Computed values

Task: estimate the result of a mean-field microkinetic model on RPBE//rev-vdW-DF2 (worse than guessing on published processes) for two-step thermal ALD of PtSi on the Si termination of PtSi(011) (axis convention b < a < c) with the Pt(CH2CHCH2)2 half-cycle followed by the SiH2I2 half-cycle (doses: 10 Pa for 2 s then 100 Pa for 10 s, with 5 s purges) (remark: this model missed its lab check; growth from the precursor alone may be false; the model has no sink for the precursor's carbon, so any that stays limits growth; some by-products' volatility is assumed; no growth of PtSi, with solid C favoured; that may be false, as this functional puts deposition too far uphill).
Answer: net areal density of Pt atoms added per cycle at 300 °C 0.00 atoms/nm², net areal density of Si atoms added per cycle at 300 °C 0.0073 atoms/nm², net areal density of Pt atoms added per cycle at 400 °C 0.034 atoms/nm² and net areal density of Si atoms added per cycle at 400 °C 0.034 atoms/nm²

Q: What does a mean-field microkinetic model on optB88-vdW//rev-vdW-DF2 (worse than guessing on published processes) give for Pt(CH3)2(cod)/CH3CH2I/H2 thermal ALD of Pt on Pt(111) (doses: 10 Pa for 2 s then 100 Pa for 10 s then 100 Pa for 10 s, with 5 s purges, cod: 1,5-cyclooctadiene) (remark: this model missed its lab check; the precursor already loosens a ligand as it lands; the model has no sink for the precursor's carbon, so any that stays limits growth; no growth of Pt; that may be false, as this functional puts deposition too far uphill)?
A: The net areal density of Pt atoms added per cycle at 100 °C is 0.00 atoms/nm².